First-principles data

monoclinic hafnium dioxide, N interstitial next to Nb on the Hf site, charge +1, spin 1/2, about C1 symmetry, nucleus: O with 2 Hf at 2.06 Å and 1 Nb at 2.10 Å, 2.6 Å from the atom with the most spin by DD-PBE0 on HSE06 geometries (remark: this charge is never the stable one) => ¹⁷O Fermi contact term -7.47 MHz, axial component of the ¹⁷O hyperfine tensor, (A∥ − A_iso)/2 -4.72 MHz, ¹⁷O quadrupole coupling constant -1.60 MHz, atomic spin population (Voronoi partitioning) 0.026 electrons
In-doped Si (Fd-3m, 3.9×10²⁰ cm⁻³, 0.781 at.% substitutional In), neutral dopants on a regular lattice, r2SCAN cell of the dopant-free crystal, SOC off by r²SCAN (remark: not checked against measurements) => number of valence-band holes per acceptor 1
the gas-phase dissociative electron attachment e⁻ + YEt2(OH) → YEt(OH)⁻ + C2H5 by r²SCAN-D4//ωB97X-D3(BJ) (remark: not checked against measurements) => 0 K thermochemical threshold energy 1.83 eV
low-cristobalite SiO2(101) (single-silanol coverage: 4.9 nm⁻²), band of the O-H stretch of weakly hydrogen-bonded OH bonded to Si (the highest in wavenumber of 3 such; one mode per cell) at the reacting site after the step O-H* + HfI4 → O-HfI3* + HI, supercell cross-section 1.6 nm² by PBEsol (remark: such values missed their lab check in r2SCAN+rVV10; the product may have lower forms) => harmonic frequency 3620 1/cm
P63mc InN containing 2.0×10²¹ cm⁻³ of Ge_In substitutional defects (6.25% of In sites), neutral dopants on a regular lattice, r2SCAN cell of the dopant-free crystal, SOC off by LAK on r²SCAN geometries (remark: not checked against measurements) => impurity potential seen by electrons 1.44 eV from EC at a crystal momentum transfer of 0.55 Å⁻¹ (rms matrix element × V_cell) 55 eV Å³
surface step SiCl4* → SiCl3* + Cl* on the Ni termination of δ-Ni2Si(100) (cell axes b < a < c) covered beforehand with 2.9 CH2CHCH2 per nm², cell cross-section 1.05 nm^2 by optB88-vdW//rev-vdW-DF2 (remark: the same calculation in rev-vdW-DF2 missed its lab check on clean surfaces' barriers; the layer rearranges into a higher form than its reference, and a lower one may exist; it binds differently on the clean surface; the clean surface's value is doubtful) => ETS(covered) − ETS(clean), both relative to the gas phase 0.90 eV
clean c-TaN(100) with a distorted structure, surface Ta atom (bonded to 4 N, and to N of the adsorbate; 0.5 Å below the adsorbate-free surface's top heavy atom) beside intact adsorbed W(NtBu)2(NMe2)2, adsorbed at an areal density of 0.65/nm² by RPBE ΔSCF on r²SCAN+rVV10 geometries (remark: its lab check passed, but had no case like this; the thin slab distorts; the surface is metastable, as it has a lower form; the slab is probably too thin, so it may be 0.4 eV off; at best metastable, as a reacted form is lower; a bond of the surface opens) => tantalum 4f7/2 core-electron binding energy shift (ΔCEBE) from the same level in the substrate -0.58 eV
Ni3Al (space group Pm-3m), He trapped at a vacancy of Al, He next to 12 Ni by r²SCAN (remark: run without spin, though r2SCAN would give the crystal moments) => lowest of the three local vibrational mode energies of He (host atoms fixed) 49 meV, energy quantum of the second-highest of the three localised helium vibrations with the host held fixed 49 meV, energy of the highest of the three local vibrational modes of He in a frozen host lattice 49 meV
gaseous SiS2, name: silicon disulfide by binary-encounter-Bethe (BEB) theory on G0W0 levels//ωB97X-D3(BJ) (remark: not checked against measurements) => electron energy at the ionization cross section maximum 58 eV
gaseous RhCp(vtms)(CO), name: carbonyl(cyclopentadienyl)(vinyltrimethylsilane)rhodium by G0W0@ωB97X-D3(BJ)//ωB97X-D3(BJ) (remark: not checked against measurements) => binding energy of occupied level 31, counted from the highest, with levels of like energy grouped 34.1 eV
monoclinic HfO2 (P21/c) alloyed with Si and Ce at 6.25% and 6.25% of the metal sites, respectively, zero external stress, random alloy modelled by one Hf28Si2Ce2O64 SQS by r²SCAN+rVV10 (remark: not checked against measurements) => energy referenced to the polar Pca21 structure -35.5 meV per formula unit
trinickel silicide (space group Pm-3m, No. 221), bound Br–vacancy pair, with the vacancy on the Ni site,, Br coordinated by 11 Ni and 1 Si, one Si displaced from its lattice site onto the Ni sublattice by r²SCAN => d_min(Br-Ni) 2.37 angstrom, d_min(Br-Si) 2.76 angstrom, d(Br–V_Si) with the vacancy at the nearest ideal Si site 0.23 angstrom
alpha-aluminium oxide, Mg on the Al site next to Cl on the O site, charge 0, atom: Mg with 5 O at 1.87 to 2.21 Å and 1 Cl at 2.29 Å, part of the defect by r²SCAN ΔSCF (remark: such values missed their lab check, which had only other elements; the frozen core may make Mg's shifts 10 to 20% too large) => Mg 2p BE shift referenced to the magnesium-on-aluminum defect with charge -1 0.76 eV, initial-state component of the Mg 2p XPS chemical shift, referenced to magnesium substituting for aluminum in the -1 charge state 0.81 eV, Mg 2p XPS shift due to final-state effects (referenced to magnesium substituting for aluminum in the -1 charge state) -0.05 eV
bare Cu(100) substrate, ordered monolayer of the thiol C11H22S (R-SH → RS* + ½ H2, R = undec-10-enyl), grafting density 4.51 molecules/nm², 2 per simulation cell by r²SCAN+rVV10 on rev-vdW-DF2 geometries (remark: not checked against measurements) => WF of the uncoated surface 4.65 eV
wurtzite aluminium nitride, Ti on the Al site next to Be on the Al site, charge -1, spin 1/2, about Cs symmetry, nucleus: N with 1 Be at 1.83 Å, 2 Al at 1.85 Å and 1 Ti at 1.91 Å, 1.91 Å from the atom with the most spin by DD-PBE0 on HSE06 geometries => isotropic part of the nitrogen-14 hyperfine tensor -3.21 MHz, nitrogen-14 anisotropic hyperfine parameter (A∥ − a)/2 0.23 MHz, CQ(¹⁴N) -1.13 MHz, atomic spin population (Voronoi partitioning) -0.012 electrons
beta-Ga2O3 (space group C2/m), Ca on Ga's site next to Li on Ga's site, charge 0, spin 1/2, on the Ga site with 4 O at a mean 1.84 Å and the Ga site with 6 O at a mean 2.00 Å, about C1 symmetry, nucleus: O with 1 O at 1.31 Å, 1 Ga at 2.18 Å and 1 Ca at 2.43 Å, with the most spin by HSE06 => ¹⁷O Fermi contact term -50.0 MHz, axial component of the ¹⁷O hyperfine tensor, (A∥ − A_iso)/2 -93.4 MHz, ¹⁷O quadrupole coupling constant 15.5 MHz, electric field gradient asymmetry parameter 0.85, atomic spin population (Voronoi partitioning) 0.533 electrons, PAW-sphere s spin population of the atom 0.009 electrons